Simulation summary

clean p(2×2) Si(100) with tilted (buckled) surface dimers and adsorbed SiH₂Cl₂, not dissociated, surface concentration 0.85E14 cm-2
functional: r2SCAN+rVV10
remark: at best metastable, as a reacted form is lower in r2SCAN+rVV10
shortest Cl(adsorbate)-Si(surface) bond length: 2.68 Å
largest Δd(Si-Cl) on adsorption: 0.056 Å
largest Δd(Si-H) on adsorption: -0.006 Å

atomic Cl adsorbed on bare Si0.5Ge0.5(100), with buckled dimers (p(2×2)), coverage 0.82 per nm²
functional: r2SCAN+rVV10
remark: one random arrangement of the alloy
shortest Cl(adsorbate)-Si(surface) bond length: 2.08 Å

SiCl₄/β-Si₃N₄(10-10) adsorption system, bare surface, not dissociated, surface concentration 0.76E14 cm-2
functional: r2SCAN+rVV10
remark: at best metastable, as a reacted form is lower in r2SCAN+rVV10
shortest Cl(adsorbate)-Si(surface) bond length: 2.39 Å
largest Δd(Si-Cl) on adsorption: 0.122 Å

Cl* on O-precovered, Si-terminated tetragonal MoSi₂(112) (9.7 O/nm²), surface cell area 1.24 nm²
functional: rev-vdW-DF2
remark: the surface itself rearranges; the layer rearranges into a lower form than its reference; the layer has a lower arrangement that the search missed; the search may have missed a lower arrangement of the layer; may include a further rebuilding of the surface
shortest adsorbate-to-substrate Cl–Si bond distance: 2.07 Å

Ni(tmeda)Cl2 adsorbed on Ni/Si-terminated NiSi(111) precovered with 2.6 H per nm², 1.54 nm² cell, tmeda: tetramethylethylenediamine
functional: rev-vdW-DF2
remark: an adsorbed state may be short-lived
shortest adsorbate-to-substrate Cl–Si bond distance: 2.20 Å
longest Ni-N bond length in the adsorbate: 2.17 Å
longest C-N bond length in the adsorbate: 1.49 Å
adsorbate C–C bond length: 1.51 Å
longest Ni-Cl bond length in the adsorbate: 2.38 Å

Cl atom adsorbed on the Si-terminated NiSi₂(111) surface
functional: rev-vdW-DF2
shortest adsorbate-to-substrate Cl–Si bond distance: 2.10 Å

atomic Cl adsorbed on bare CoSi2(111), ending in a Si-Co-Si trilayer, surface concentration 0.91E14 cm-2
functional: rev-vdW-DF2
shortest Cl(adsorbate)-Si(surface) bond length: 2.20 Å

atomic Cl adsorbed on Si-terminated C54-TiSi2(111) precovered with 8.8 Br per nm², 1.36 nm² cell
functional: rev-vdW-DF2
remark: the surface itself rearranges; an adsorbed state may be short-lived; the layer has a lower arrangement that the search missed; the search may have missed a lower arrangement of the layer; may include a further rebuilding of the surface; the layer is metastable
shortest adsorbate-to-substrate Cl–Si bond distance: 2.10 Å

atomic Cl adsorbed on dried amorphous SiO2, with strained, exposed Si and 1.4 free OH per nm², surface concentration 0.69E14 cm-2
functional: r2SCAN+rVV10
remark: one small patch, and a learned potential made the glass; the surface is metastable, as it has a lower form
shortest Cl(adsorbate)-Si(surface) bond length: 2.06 Å

AlCl₃ adsorbed on bare 4H-SiC(11-20), not dissociated, surface concentration 0.93E14 cm-2
functional: r2SCAN+rVV10
shortest Cl(adsorbate)-Si(surface) bond length: 2.27 Å
shortest Al(adsorbate)-C(surface) bond length: 1.95 Å
largest Δd(Al-Cl) on adsorption: 0.175 Å

CH₃Cl adsorbed at the (011) face of PtSi with Si termination (axis convention b < a < c)
functional: rev-vdW-DF2
shortest adsorbate-to-substrate Cl–Si bond distance: 2.60 Å
longest C-H bond length in the adsorbate: 1.10 Å
d_C–Cl of the adsorbed species: 1.81 Å